Simulation summary

formula, symmetry, system, functional, E_onset (α = 10 μm⁻¹) [eV], reflectivity at 589 nm [%], real refractive index (589 nm), extinction coefficient at 589 nm, real refractive index (193 nm), extinction coefficient at 193 nm
hexagonal LiO, P63/mmc, -1.5% uniaxial strain along [1-100], DFT (r2SCAN), 4.879, 7.915, 1.783, 0.000, 1.516, 0.179
LiLa2RuO6, P21/c, +2.4% biaxial strain in the (001) plane, r²SCAN+rVV10, 2.339, 24.62, 2.965, 0.115, 2.254, 1.138
HgMoO4 (mercury molybdenum oxide), "P2/c, #13", -, hybrid DFT (HSE06), 3.668, 18.95, 2.542, 0.000, 1.870, 1.591
CuAu-I ordered In0.5Ga0.5As, "P-4m2, #115", -, TASK, 2.275, 31.81, 3.549, 0.351, 1.791, 2.308